According to MACE-MPA-0 (machine-learned potential), YPbPS [P4/mmm] (-4.5% biaxial strain in the (001) plane) has an E_strained − E_unstrained of 64.50 meV/atom and a mean in-plane stress (negative in compression) of -10.29 GPa.

According to PBEsol, TaIrSi2 [Pmc21] has a cell volume per atom of 14 A^3/atom.

At the optB88-vdW level, NiCu2Al [P2/m] shows a formation energy from the elements of -0.2 eV/atom.

According to r2SCAN, Y2AsTe2S [P-3m1] has a cell volume per atom of 26 A^3/atom.

At the PET-OMat-S (machine-learned potential) level, Fe9Ga2Si [I4/mmm] shows an elastic stiffness constant C44 of 130.4 GPa.

In the lab, SrRuO3 (phase not stated) at ambient pressure shows a band gap of 0 eV (metallic, no gap). According to rSCAN, SRO [Cmcm] (at 20 GPa) has a calculated bandgap energy of 0.0 eV.

According to PBEsol, PbMg5S2Se4 [Cm] has a formation energy from the elements of -1.1 eV/atom.

At the PBE level, LuB4 [P4/mbm] shows a D(E) averaged from about 0.4 eV below to about 0.4 eV above E_F of 0.106 states/eV per atom.